Q: What does PET-OMat-S (machine-learned potential) give for VFeNi2 (P4/mmm) (+1% biaxial strain in the (001) plane)?
A: The elastic strain energy is 1.860 meV atom⁻¹ and the mean in-plane stress σ∥ (positive = tensile) is 2.614 GPa.

Q: What does Stillinger-Weber (force field) give for ordered Hg0.375Zn0.625S0.75Te0.25 (P3m1) (+1% uniaxial strain along [0001])?
A: The elastic strain energy is 0.656 meV atom⁻¹ and the longitudinal stress in uniaxial tension (+) or compression (−) is 0.869 GPa.

Task: estimate the DFT-r2SCAN result for stannite-type Cu2ZnSiTe4 (+3% biaxial strain in the (110) plane, other dimensions held).
Answer: elastic strain energy 18.44 meV atom⁻¹ and mean in-plane stress σ∥ (positive = tensile) 3.494 GPa

Q: What does PET-OMAD-S (machine-learned potential) give for ordered In0.8Al0.1Ga0.1As (Cm) (+2% uniaxial strain along [010])?
A: The elastic strain energy is 2.491 meV atom⁻¹ and the longitudinal stress in uniaxial tension (+) or compression (−) is 1.423 GPa.

Q: What does MACE-MPA-0 (machine-learned potential) give for Mn3Ir (I4/mmm) (+2.4% biaxial strain in the (001) plane, other dimensions held)?
A: The elastic strain energy is 10.88 meV atom⁻¹ and the mean in-plane stress σ∥ (positive = tensile) is 5.302 GPa.

Task: estimate the MACE-MPA-0 (machine-learned potential) result for Fe2Si (P-3m1) (+1% biaxial strain in the (0001) plane, other dimensions held).
Answer: elastic strain energy 3.512 meV atom⁻¹ and mean in-plane stress σ∥ (positive = tensile) 4.966 GPa

Q: What does DFT-r2SCAN give for MnCo3 (P6_3/mmc) (-2% biaxial strain in the (0001) plane) (remark: doubtful)?
A: The elastic strain energy is 12.53 meV atom⁻¹ and the mean in-plane stress σ∥ (positive = tensile) is -8.774 GPa.

Task: estimate the PET-OMat-S (machine-learned potential) result for Ag2CuInS4 (I-42m) (+1.6% biaxial strain in the (001) plane, other dimensions held).
Answer: elastic strain energy 4.273 meV atom⁻¹ and mean in-plane stress σ∥ (positive = tensile) 1.834 GPa

Q: What does DFT-r2SCAN give for HfV2Ta6C6 (Immm) (-3.6% biaxial strain in the (010) plane)?
A: The elastic strain energy is 54.17 meV atom⁻¹ and the mean in-plane stress σ∥ (positive = tensile) is -20.66 GPa.

Q: What does DFT-PBEsol give for Ti3Pt2NiSi3 (P3m1) (+2% uniaxial strain along [11-20], other dimensions held)?
A: The elastic strain energy is 5.205 meV atom⁻¹ and the longitudinal stress in uniaxial tension (+) or compression (−) is 5.510 GPa.

Q: What does MACE-MPA-0 (machine-learned potential) give for Mo5Cr (C2/m) (-0.5% uniaxial strain along [010])?
A: The elastic strain energy is 0.455 meV atom⁻¹ and the longitudinal stress in uniaxial tension (+) or compression (−) is -1.931 GPa.

Task: estimate the PET-OMat-S (machine-learned potential) result for marcasite RhN2 (+1.6% uniaxial strain along [010], other dimensions held).
Answer: elastic strain energy 4.340 meV atom⁻¹ and longitudinal stress in uniaxial tension (+) or compression (−) 8.893 GPa

Task: estimate the MACE-MPA-0 (machine-learned potential) result for NiGe (C2/m) (+1.5% biaxial strain in the (001) plane).
Answer: elastic strain energy 4.282 meV atom⁻¹ and mean in-plane stress σ∥ (positive = tensile) 3.274 GPa

Task: estimate the DFT-r2SCAN result for Au3InBi (P3m1) (+3% biaxial strain in the (0001) plane, other dimensions held) (remark: doubtful).
Answer: elastic strain energy 20.88 meV atom⁻¹

Q: What does DFT-PBEsol give for Hg3ZnS2Se2 (Cmm2) (-3% uniaxial strain along [100], other dimensions held)?
A: The elastic strain energy is 6.793 meV atom⁻¹ and the longitudinal stress in uniaxial tension (+) or compression (−) is -2.600 GPa.

Task: estimate the SevenNet-0 (machine-learned potential) result for Hf3Ni3Ge2Si (P-62m) (+3.6% biaxial strain in the (10-10) plane, other dimensions held).
Answer: elastic strain energy 39.35 meV atom⁻¹ and mean in-plane stress σ∥ (positive = tensile) 10.93 GPa